First-principles data

- bare Pnma-NiSi(010) (shortest cell edge along b), Ni atom (bonded to 4 C, and to Si and 2 Ni of the surface) of intact adsorbed Ni(CO)4, coverage 0.89 per nm²: PBEsol ΔSCF on r2SCAN+rVV10 geometries (remark: its lab check passed, but had no case like this; the thin slab distorts; the surface is metastable, as it has a lower form; partly dissociated, with a bond stretched by over 18%; its calibration, in a metal, may not carry over; at best metastable, as a reacted form is lower; less sure for a transition metal in a compound) EB(Ni 2p3/2) (EF = 0, calibrated to one experimental line) 854.04 eV